crystal, case, theory, result
[Au(C₃H₄N₂)(OH)] (solvent: water), "linear, singlet, ligand bound by 1 ring N, protonated at ring N; ligand, in any protonation state: imidazole", B3LYP-D4/C-PCM with 12 explicit outer waters, average Au–N(ring) bond length 2.022 angstrom; average Au–OH bond length 2.025 angstrom; number of hydrogen bonds donated to outer-sphere water molecules 1; total number of HBs accepted from the outer solvating waters 2
aqueous [Au(C6H5N3)(H2O)]⁺, "linear, singlet, ligand bound by 1 ring N, protonated at ring N; ligand, in any protonation state: benzotriazole", B3LYP-D4/C-PCM with 12 explicit outer waters, average Au–N(ring) bond length 2.012 angstrom; average gold–water bond length 2.053 angstrom; number of hydrogen bonds donated to outer-sphere water molecules 3; total number of HBs accepted from the outer solvating waters 1